1. amorphous In$_2$O$_3$, O atom (of a hydroxyl; neighbours In at 2.18 Å (which has 5 O), In at 2.20 Å (6 O), In at 2.25 Å (5 O); H at 0.972 Å; 0.97 Å from the defect) at interstitial H (charge +1; as a hydroxyl; nearest metals In at 2.6 Å, In at 2.6 Å, In at 2.7 Å, In at 3.1 Å and In at 3.3 Å), 1 eV broadening, energy scale calibrated to ZnO's measured peak: r2SCAN with half a core hole (remark: such values missed their lab check; a learned potential made the glass) E$_{onset}$ (O K-edge, σ = 0.25 Mb) 533.97 eV, O K-edge XAS centroid (528–548 eV) 539.91 eV, location of the 1st of 2 maxima in the O K-edge absorption cross-section 539.0 eV, O K-edge XAS peak position (peak 2 of 2) 546.2 eV
2. amorphous InGaZnO4, O atom (neighbours Ga at 1.86 Å (which has 4 O), Zn at 1.97 Å (3 O), In at 2.06 Å (5 O); 2.23 Å from the defect) at an O vacancy (charge 0; the missing O was bonded to 2 Ga and 1 Zn; nearest metals In at 2.1 Å, Zn at 2.1 Å, Ga at 2.2 Å, Ga at 2.9 Å and In at 3.2 Å), 1 eV broadening, energy scale calibrated to ZnO's measured peak: r2SCAN with half a core hole (remark: such values missed their lab check; a learned potential made the glass) E$_{onset}$ (O K-edge, σ = 0.25 Mb) 531.50 eV, O K-edge XAS centroid (528–548 eV) 538.34 eV, location of the 1st of 3 maxima in the O K-edge absorption cross-section 533.7 eV, O K-edge XAS peak position (peak 2 of 3) 536.7 eV, O K-edge photoabsorption peak location (no. 3 of 3) 545.9 eV
3. amorphous In-Ga-Zn-O (In:Ga:Zn = 1:1:2), O atom (neighbours Zn at 1.95 Å (which has 5 O), Zn at 1.96 Å (4 O), Zn at 2.07 Å (4 O), In at 2.20 Å (4 O); 3.38 Å from the defect) at an O vacancy (charge 0; the missing O was bonded to 2 In and 2 Zn; nearest metals Zn at 1.7 Å, In at 1.7 Å, In at 2.3 Å, Zn at 3.0 Å and Ga at 3.5 Å), 1 eV broadening, energy scale calibrated to ZnO's measured peak: r2SCAN with half a core hole (remark: such values missed their lab check; a learned potential made the glass; the structure isn't a minimum in HSE06) E$_{onset}$ (O K-edge, σ = 0.25 Mb) 531.75 eV, O K-edge XAS centroid (528–548 eV) 538.73 eV, location of the 1st of 2 maxima in the O K-edge absorption cross-section 535.4 eV, O K-edge XAS peak position (peak 2 of 2) 545.1 eV
4. amorphous Ga$_2$O$_3$, O atom (neighbours Ga at 1.90 Å (which has 5 O), Ga at 1.93 Å (5 O), Ga at 2.00 Å (5 O)), defect-free, quenched sample 1, 1 eV broadening, energy scale calibrated to ZnO's measured peak: LAK with a full core hole on r2SCAN geometries (remark: such values missed their lab check; a learned potential made the glass) E$_{onset}$ (O K-edge, σ = 0.25 Mb) 532.36 eV, O K-edge XAS centroid (528–548 eV) 538.64 eV, location of the 1st of 4 maxima in the O K-edge absorption cross-section 534.2 eV, O K-edge XAS peak position (peak 2 of 4) 538.4 eV, O K-edge photoabsorption peak location (no. 3 of 4) 542.6 eV, O K-edge XAS peak position (4th of 4 peaks) 547.2 eV
5. amorphous In-Ga-Zn oxide (In:Ga:Zn = 4:2:3), O atom (neighbours Ga at 1.81 Å (which has 4 O), Ga at 1.85 Å (4 O), Zn at 2.13 Å (4 O), In at 2.35 Å (6 O); 3.1 Å from the defect) at an O vacancy (charge +2; the missing O was bonded to 1 In, 1 Ga and 2 Zn; nearest metals Zn at 2.3 Å, Zn at 2.3 Å, Ga at 2.9 Å, Ga at 3.2 Å and In at 3.7 Å), 1 eV broadening, energy scale calibrated to ZnO's measured peak: r2SCAN with a full core hole (remark: such values missed their lab check; a learned potential made the glass; includes a lasting rearrangement of the glass) E$_{onset}$ (O K-edge, σ = 0.25 Mb) 532.95 eV, O K-edge XAS centroid (528–548 eV) 538.79 eV, location of the 1st of 2 maxima in the O K-edge absorption cross-section 535.0 eV, O K-edge XAS peak position (peak 2 of 2) 541.6 eV
6. amorphous In-Ga-Zn-O (In:Ga:Zn = 5:1:3), O atom (neighbours Zn at 1.95 Å (which has 4 O), Ga at 2.06 Å (5 O), In at 2.10 Å (5 O), In at 2.34 Å (6 O)), defect-free, quenched sample 4, 1 eV broadening, energy scale calibrated to ZnO's measured peak: r2SCAN with a full core hole (remark: such values missed their lab check; a learned potential made the glass) E$_{onset}$ (O K-edge, σ = 0.25 Mb) 531.86 eV, O K-edge XAS centroid (528–548 eV) 538.46 eV, location of the 1st of 3 maxima in the O K-edge absorption cross-section 534.4 eV, O K-edge XAS peak position (peak 2 of 3) 538.4 eV, O K-edge photoabsorption peak location (no. 3 of 3) 544.3 eV
7. amorphous In-Ga-Zn-O (In:Ga:Zn = 2:1:1), O atom (neighbours Ga at 1.82 Å (which has 4 O), Ga at 1.87 Å (6 O), In at 2.20 Å (6 O)), defect-free, quenched sample 4, 1 eV broadening, energy scale calibrated to ZnO's measured peak: r2SCAN with half a core hole (remark: such values missed their lab check; a learned potential made the glass) E$_{onset}$ (O K-edge, σ = 0.25 Mb) 532.48 eV, O K-edge XAS centroid (528–548 eV) 539.52 eV, location of the 1st of 3 maxima in the O K-edge absorption cross-section 534.7 eV, O K-edge XAS peak position (peak 2 of 3) 538.2 eV, O K-edge photoabsorption peak location (no. 3 of 3) 540.6 eV
8. amorphous In-Ga-Zn-O (In:Ga:Zn = 1:3:6), O atom (neighbours Ga at 1.87 Å (which has 4 O), Zn at 1.95 Å (4 O), Zn at 2.10 Å (4 O), Zn at 2.11 Å (4 O)), defect-free, quenched sample 4, 1 eV broadening, energy scale calibrated to ZnO's measured peak: r2SCAN with half a core hole (remark: such values missed their lab check; a learned potential made the glass) E$_{onset}$ (O K-edge, σ = 0.25 Mb) 532.35 eV, O K-edge XAS centroid (528–548 eV) 539.07 eV, location of the 1st of 3 maxima in the O K-edge absorption cross-section 534.8 eV, O K-edge XAS peak position (peak 2 of 3) 538.3 eV, O K-edge photoabsorption peak location (no. 3 of 3) 544.1 eV
9. indium zinc oxide (amorphous, 1 In per 3 Zn), O atom (neighbours Zn at 1.93 Å (which has 4 O), Zn at 1.98 Å (4 O), Zn at 2.05 Å (4 O), In at 2.22 Å (6 O); 2.14 Å from the defect) at an O vacancy (charge +2; the missing O was bonded to 3 In and 1 Zn; nearest metals Zn at 1.7 Å, In at 2.6 Å, In at 2.7 Å, In at 2.8 Å and Zn at 3.2 Å), 1 eV broadening, energy scale calibrated to ZnO's measured peak: r2SCAN with a full core hole (remark: such values missed their lab check; a learned potential made the glass; includes a lasting rearrangement of the glass) E$_{onset}$ (O K-edge, σ = 0.25 Mb) 531.64 eV, O K-edge XAS centroid (528–548 eV) 538.73 eV, location of the 1st of 2 maxima in the O K-edge absorption cross-section 534.1 eV, O K-edge XAS peak position (peak 2 of 2) 541.7 eV
10. amorphous In-Ga-Zn-O (In:Ga:Zn = 2:1:2), O atom (neighbours Ga at 1.97 Å (which has 3 O), Zn at 2.01 Å (4 O), In at 2.15 Å (4 O), In at 2.32 Å (6 O); 2.5 Å from the defect) at an O vacancy (charge 0; the missing O was bonded to 1 In, 1 Ga and 1 Zn; nearest metals Ga at 1.5 Å, Zn at 1.6 Å, In at 2.2 Å, Zn at 3.3 Å and Zn at 3.4 Å), 1 eV broadening, energy scale calibrated to ZnO's measured peak: r2SCAN with a full core hole (remark: such values missed their lab check; a learned potential made the glass) E$_{onset}$ (O K-edge, σ = 0.25 Mb) 531.05 eV, O K-edge XAS centroid (528–548 eV) 538.24 eV, location of the 1st of 3 maxima in the O K-edge absorption cross-section 531.6 eV, O K-edge XAS peak position (peak 2 of 3) 534.9 eV, O K-edge photoabsorption peak location (no. 3 of 3) 537.8 eV
11. amorphous In-Ga-Zn-O (In:Ga:Zn = 1:1:4), O atom (neighbours Ga at 1.82 Å (which has 4 O), Zn at 1.96 Å (4 O), Zn at 1.98 Å (4 O)), defect-free, quenched sample 1, 1 eV broadening, energy scale calibrated to ZnO's measured peak: r2SCAN with half a core hole (remark: such values missed their lab check; a learned potential made the glass) E$_{onset}$ (O K-edge, σ = 0.25 Mb) 532.11 eV, O K-edge XAS centroid (528–548 eV) 538.74 eV, location of the 1st of 3 maxima in the O K-edge absorption cross-section 534.9 eV, O K-edge XAS peak position (peak 2 of 3) 537.5 eV, O K-edge photoabsorption peak location (no. 3 of 3) 543.1 eV
12. amorphous In-Ga-Zn oxide (In:Ga:Zn = 1:3:2), O atom (neighbours Ga at 1.90 Å (which has 5 O), In at 2.09 Å (5 O), In at 2.22 Å (6 O)), defect-free, quenched sample 2, 1 eV broadening, energy scale calibrated to ZnO's measured peak: LAK with a full core hole on r2SCAN geometries (remark: such values missed their lab check; a learned potential made the glass) E$_{onset}$ (O K-edge, σ = 0.25 Mb) 531.42 eV, O K-edge XAS centroid (528–548 eV) 538.56 eV, location of the 1st of 4 maxima in the O K-edge absorption cross-section 533.0 eV, O K-edge XAS peak position (peak 2 of 4) 541.3 eV, O K-edge photoabsorption peak location (no. 3 of 4) 543.2 eV, O K-edge XAS peak position (4th of 4 peaks) 546.2 eV
13. amorphous In-Ga-Zn-O (In:Ga:Zn = 5:1:6), O atom (neighbours Zn at 1.91 Å (which has 4 O), Zn at 1.95 Å (4 O), Zn at 1.96 Å (5 O), Zn at 2.34 Å (5 O)), defect-free, quenched sample 1, 1 eV broadening, energy scale calibrated to ZnO's measured peak: LAK with a full core hole on r2SCAN geometries (remark: such values missed their lab check; a learned potential made the glass) E$_{onset}$ (O K-edge, σ = 0.25 Mb) 531.56 eV, O K-edge XAS centroid (528–548 eV) 538.51 eV, location of the 1st of 2 maxima in the O K-edge absorption cross-section 534.3 eV, O K-edge XAS peak position (peak 2 of 2) 544.0 eV
14. indium gallium oxide (amorphous, 3 In per 1 Ga), O atom (of a hydroxyl; neighbours In at 2.12 Å (which has 5 O), In at 2.28 Å (6 O), In at 2.30 Å (6 O); H at 0.987 Å; 0.99 Å from the defect) at interstitial H (charge +1; as a hydroxyl; nearest metals In at 2.4 Å, Ga at 2.7 Å, In at 2.7 Å, In at 2.8 Å and In at 2.9 Å), 1 eV broadening, energy scale calibrated to ZnO's measured peak: LAK with a full core hole on r2SCAN geometries (remark: such values missed their lab check; a learned potential made the glass) E$_{onset}$ (O K-edge, σ = 0.25 Mb) 533.48 eV, O K-edge XAS centroid (528–548 eV) 539.36 eV, location of the 1st of 2 maxima in the O K-edge absorption cross-section 536.8 eV, O K-edge XAS peak position (peak 2 of 2) 540.6 eV
15. amorphous In-Ga-Zn-O (In:Ga:Zn = 3:1:1), O atom (neighbours Ga at 1.83 Å (which has 4 O), Zn at 1.86 Å (4 O), In at 2.04 Å (5 O); 3.11 Å from the defect) at an O vacancy (charge 0; the missing O was bonded to 1 In and 3 Zn; nearest metals In at 1.2 Å, Zn at 2.0 Å, Zn at 2.4 Å, Zn at 2.8 Å and Zn at 3.3 Å), 1 eV broadening, energy scale calibrated to ZnO's measured peak: r2SCAN with a full core hole (remark: such values missed their lab check; a learned potential made the glass) E$_{onset}$ (O K-edge, σ = 0.25 Mb) 532.32 eV, O K-edge XAS centroid (528–548 eV) 538.69 eV, X-ray energy at which the O K-edge absorption has its only peak 536.2 eV
16. amorphous In-Ga-Zn-O (In:Ga:Zn = 10:1:1), mean spectrum of 8 random O atoms, defect-free, quenched sample 4, 1 eV broadening, energy scale calibrated to ZnO's measured peak: r2SCAN with half a core hole (remark: such values missed their lab check; a learned potential made the glass) E$_{onset}$ (O K-edge, σ = 0.25 Mb) 531.09 eV, O K-edge XAS centroid (528–548 eV) 538.45 eV, location of the 1st of 2 maxima in the O K-edge absorption cross-section 533.1 eV, O K-edge XAS peak position (peak 2 of 2) 537.8 eV
17. indium gallium oxide (amorphous, 1 In per 1 Ga), O atom (neighbours In at 2.12 Å (which has 5 O), In at 2.19 Å (6 O), In at 2.22 Å (6 O), Ga at 2.22 Å (5 O)), defect-free, quenched sample 2, 1 eV broadening, energy scale calibrated to ZnO's measured peak: r2SCAN with half a core hole (remark: such values missed their lab check; a learned potential made the glass) E$_{onset}$ (O K-edge, σ = 0.25 Mb) 531.13 eV, O K-edge XAS centroid (528–548 eV) 538.42 eV, location of the 1st of 2 maxima in the O K-edge absorption cross-section 532.7 eV, O K-edge XAS peak position (peak 2 of 2) 539.6 eV
18. amorphous In-Ga-Zn-O (In:Ga:Zn = 4:1:1), O atom (neighbours Ga at 1.86 Å (which has 4 O), Zn at 2.03 Å (4 O), Zn at 2.07 Å (4 O), In at 2.30 Å (4 O); 2.62 Å from the defect) at an O vacancy (charge 0; the missing O was bonded to 1 In, 1 Ga and 2 Zn; nearest metals Ga at 1.6 Å, In at 1.7 Å, Zn at 2.4 Å, Zn at 2.5 Å and Zn at 3.5 Å), 1 eV broadening, energy scale calibrated to ZnO's measured peak: r2SCAN with half a core hole (remark: such values missed their lab check; a learned potential made the glass) E$_{onset}$ (O K-edge, σ = 0.25 Mb) 532.17 eV, O K-edge XAS centroid (528–548 eV) 538.70 eV, X-ray energy at which the O K-edge absorption has its only peak 535.0 eV
19. amorphous In-Ga-Zn-O (In:Ga:Zn = 3:1:2), O atom (neighbours In at 2.05 Å (which has 5 O), In at 2.08 Å (5 O), In at 2.20 Å (6 O); 2.98 Å from the defect) at an O vacancy (charge +2; the missing O was bonded to 1 In, 1 Ga and 2 Zn; nearest metals Zn at 2.0 Å, Zn at 2.3 Å, In at 2.6 Å, Ga at 2.6 Å and In at 3.3 Å), 1 eV broadening, energy scale calibrated to ZnO's measured peak: r2SCAN with half a core hole (remark: such values missed their lab check; a learned potential made the glass) E$_{onset}$ (O K-edge, σ = 0.25 Mb) 530.35 eV, O K-edge XAS centroid (528–548 eV) 538.33 eV, location of the 1st of 5 maxima in the O K-edge absorption cross-section 532.8 eV, O K-edge XAS peak position (peak 2 of 5) 535.5 eV, O K-edge photoabsorption peak location (no. 3 of 5) 538.1 eV, O K-edge XAS peak position (4th of 5 peaks) 540.7 eV
20. amorphous In-Zn oxide (In:Zn = 1:1), O atom (neighbours Zn at 1.95 Å (which has 5 O), Zn at 1.98 Å (4 O), Zn at 2.07 Å (5 O), In at 2.24 Å (6 O)), defect-free, quenched sample 2, 1 eV broadening, energy scale calibrated to ZnO's measured peak: r2SCAN with a full core hole (remark: such values missed their lab check; a learned potential made the glass) E$_{onset}$ (O K-edge, σ = 0.25 Mb) 531.94 eV, O K-edge XAS centroid (528–548 eV) 538.30 eV, location of the 1st of 2 maxima in the O K-edge absorption cross-section 534.5 eV, O K-edge XAS peak position (peak 2 of 2) 537.0 eV